r²SCAN predicts that a Ga atom (with a share of the trapped electrons; neighbours O at 1.86, 1.91 and 1.94 Å; nearest metal Zn at 2.38 Å; 1.71 Å from the defect) at an O vacancy (charge 0; the missing O was bonded to 2 In, 1 Ga and 1 Zn; nearest metals Ga at 1.7 Å, Zn at 1.7 Å, In at 2.5 Å, In at 3.0 Å and Ga at 3.5 Å) in amorphous In-Ga-Zn oxide (In:Ga:Zn = 5:1:3) (remark: such values missed their lab check; a learned potential made the glass) has a gallium-71 quadrupolar coupling C_Q of -26.4 MHz and a quadrupolar asymmetry parameter ηQ of 0.41.
HSE06 on r²SCAN geometries gives a Ga atom (bonded to 4 O; to 5 O without the defect; 2.58 Å from the defect) at an O vacancy (charge +2; the missing O was bonded to 2 In, 1 Ga and 1 Zn; nearest metals Zn at 2.0 Å, In at 2.4 Å, Ga at 2.6 Å, In at 2.8 Å and Zn at 3.2 Å) in melt-quenched amorphous InGaZnO4 (quench rate 3 K/ps) (remark: such values missed their lab check; a learned potential made the glass) a gallium-71 quadrupolar coupling C_Q of 28.4 MHz.
r²SCAN gives a Ga atom (bonded to 4 O; 3.78 Å from the defect) at an O vacancy (charge 0; the missing O was bonded to 3 Ga; nearest metals Ga at 1.6 Å, Ga at 1.6 Å, Ga at 3.0 Å, Ga at 3.1 Å and Ga at 3.8 Å) in Ga2O3 in the amorphous phase (remark: such values missed their lab check; a learned potential made the glass) a gallium-71 quadrupolar coupling C_Q of -14.3 MHz and a quadrupolar asymmetry parameter ηQ of 0.41.
r²SCAN predicts that a Ga atom (bonded to 5 O at 1.83 to 2.08 Å) in amorphous In-Ga-Zn oxide (In:Ga:Zn = 4:2:3) (defect-free, quenched sample 6) (remark: such values missed their lab check; a learned potential made the glass) has a gallium-71 quadrupolar coupling C_Q of -13.4 MHz and a quadrupolar asymmetry parameter ηQ of 0.53.
LAK on r²SCAN geometries predicts that a Ga atom (bonded to 4 O; 3.97 Å from the defect) at interstitial H (charge -1; as H on metal; nearest metals Zn at 1.6 Å, Zn at 1.7 Å, Ga at 2.3 Å, Zn at 2.8 Å and In at 3.1 Å) in amorphous 1:3:6 indium-gallium-zinc oxide (remark: such values missed their lab check; a learned potential made the glass; usually not the lowest form at this charge) has a gallium-71 quadrupolar coupling C_Q of -17.7 MHz.
HSE06 on r²SCAN geometries gives a Ga atom (bonded to 5 O; 2.51 Å from the defect) at interstitial H (charge +1; as a hydroxyl; nearest metals Ga at 2.5 Å, Ga at 2.6 Å, Ga at 2.6 Å, In at 2.8 Å and In at 2.9 Å) in amorphous In-Ga-O with In:Ga = 2:1 (remark: such values missed their lab check; a learned potential made the glass) a gallium-71 quadrupolar coupling C_Q of -24.3 MHz.
LAK on r²SCAN geometries predicts that a Ga atom (bonded to 4 O; 3.74 Å from the defect) at interstitial H (charge -1; as a hydroxyl; nearest metals In at 2.5 Å, Zn at 2.5 Å, In at 2.9 Å, Zn at 3.0 Å and In at 3.2 Å) in amorphous In-Ga-Zn oxide (In:Ga:Zn = 2:2:1) (remark: such values missed their lab check; a learned potential made the glass; metals trap two of the electrons, and in HSE06 such forms are almost never as stable as charge +1; includes a lasting rearrangement of the glass; the sign means little, as η is near 1) has a gallium-71 quadrupolar coupling C_Q of 17.0 MHz.
r²SCAN predicts that a Ga atom (bonded to 5 O; to 4 O without the defect; 3.38 Å from the defect) at an O vacancy holding one H (charge -1; as H on metal; the missing O was bonded to 2 In and 2 Zn; nearest metals Zn at 1.5 Å, Zn at 2.1 Å, In at 2.5 Å, In at 2.5 Å and In at 2.9 Å) in amorphous 2:1:1 indium-gallium-zinc oxide (remark: such values missed their lab check; a learned potential made the glass; it may ionize in a larger cell; metals trap two of the electrons, and in HSE06 such forms are almost never as stable as charge +1; includes a lasting rearrangement of the glass; the sign means little, as η is near 1) has a gallium-71 quadrupolar coupling C_Q of -16.4 MHz and a quadrupolar asymmetry parameter ηQ of 0.95.
HSE06 on r²SCAN geometries predicts that a Ga atom (bonded to 4 O; 2.77 Å from the defect) at an O vacancy (charge +2; the missing O was bonded to 2 In and 1 Ga; nearest metals In at 2.4 Å, Ga at 2.6 Å, Ga at 2.8 Å, In at 3.0 Å and Ga at 3.2 Å) in amorphous 1:2:1 indium-gallium-zinc oxide (remark: such values missed their lab check; a learned potential made the glass) has a gallium-71 quadrupolar coupling C_Q of 20.2 MHz.
HSE06 on r²SCAN geometries gives a Ga atom (with a share of the trapped electrons; neighbours O at 1.81, 1.93 and 1.99 Å; nearest metal Ga at 2.59 Å; 1.4 Å from the defect) at an O vacancy (charge 0; the missing O was bonded to 2 Ga and 2 Zn; nearest metals Ga at 1.4 Å, Ga at 1.6 Å, Zn at 2.1 Å, Zn at 2.6 Å and Ga at 3.4 Å) in amorphous Ga-Zn-O with Ga:Zn = 2:1 (remark: such values missed their lab check; a learned potential made the glass) a gallium-71 quadrupolar coupling C_Q of -25.1 MHz and a quadrupolar asymmetry parameter ηQ of 0.56.
HSE06 on r²SCAN geometries predicts that a Ga atom (bonded to 5 O; 3.46 Å from the defect) at an O vacancy holding one H (charge -1; as H on metal; the missing O was bonded to 2 In, 1 Ga and 1 Zn; nearest metals In at 2.0 Å, In at 2.2 Å, Ga at 2.2 Å, Zn at 2.3 Å and Ga at 3.5 Å) in amorphous 1:3:2 indium-gallium-zinc oxide (remark: such values missed their lab check; a learned potential made the glass; metals trap two of the electrons, and in HSE06 such forms are almost never as stable as charge +1) has a gallium-71 quadrupolar coupling C_Q of -14.5 MHz.
LAK on r²SCAN geometries predicts that a Ga atom (bonded to 5 O at 1.89 to 2.18 Å) in amorphous In-Ga-O with In:Ga = 3:1 (non-defective cell, melt-quench realization 2) (remark: such values missed their lab check; a learned potential made the glass) has a gallium-71 quadrupolar coupling C_Q of -7.0 MHz.
HSE06 on r²SCAN geometries predicts that a Ga atom (bonded to 4 O at 1.83 to 1.88 Å) (the higher in coupling of 2 such) in amorphous In-Ga-O with In:Ga = 1:5 (non-defective cell, melt-quench realization 1) (remark: such values missed their lab check; a learned potential made the glass) has a gallium-71 quadrupolar coupling C_Q of 23.2 MHz.
r²SCAN with semicore states predicts that a Ga atom (bonded to 4 O at 1.83 to 1.89 Å) (the higher in coupling of 2 such) in amorphous In-Ga-O with In:Ga = 1:2 (non-defective cell, melt-quench realization 1) (remark: such values missed their lab check; a learned potential made the glass) has a gallium-71 quadrupolar coupling C_Q of 22.8 MHz.
LAK on r²SCAN geometries gives a Ga atom (bonded to 4 O; 3.44 Å from the defect) at an O vacancy holding one H (charge -1; as H on metal; the missing O was bonded to 1 In and 2 Ga; nearest metals Ga at 1.5 Å, In at 1.6 Å, Ga at 2.3 Å, Ga at 3.3 Å and Zn at 3.6 Å) in amorphous 1:4:1 indium-gallium-zinc oxide (remark: such values missed their lab check; a learned potential made the glass; metals trap two of the electrons, and in HSE06 such forms are almost never as stable as charge +1; the sign means little, as η is near 1) a gallium-71 quadrupolar coupling C_Q of 4.3 MHz.
LAK on r²SCAN geometries predicts that a Ga atom (bonded to 5 O; 3.91 Å from the defect) at an O vacancy (charge 0; the missing O was bonded to 1 In, 1 Ga and 1 Zn; nearest metals Ga at 1.4 Å, Zn at 2.0 Å, In at 2.0 Å, In at 3.3 Å and Zn at 3.4 Å) in amorphous In-Ga-Zn oxide (In:Ga:Zn = 2:3:1) (remark: such values missed their lab check; a learned potential made the glass) has a gallium-71 quadrupolar coupling C_Q of -9.1 MHz.
r²SCAN gives a Ga atom (bonded to 5 O; 3.74 Å from the defect) at an O vacancy holding one H (charge -1; as H on metal; the missing O was bonded to 3 In and 1 Ga; nearest metals Ga at 1.7 Å, In at 1.8 Å, In at 2.5 Å, Ga at 3.6 Å and Ga at 3.7 Å) in amorphous In-Ga-O with In:Ga = 1:1 (remark: such values missed their lab check; a learned potential made the glass; metals trap two of the electrons, and in HSE06 such forms are almost never as stable as charge +1) a gallium-71 quadrupolar coupling C_Q of 12.7 MHz and a quadrupolar asymmetry parameter ηQ of 0.57.
r²SCAN predicts that a Ga atom (bonded to 5 O at 1.84 to 2.02 Å) in amorphous Ga-Zn oxide (Ga:Zn = 5:1) (defect-free, quenched sample 1) (remark: such values missed their lab check; a learned potential made the glass) has a gallium-71 quadrupolar coupling C_Q of -11.9 MHz and a quadrupolar asymmetry parameter ηQ of 0.62.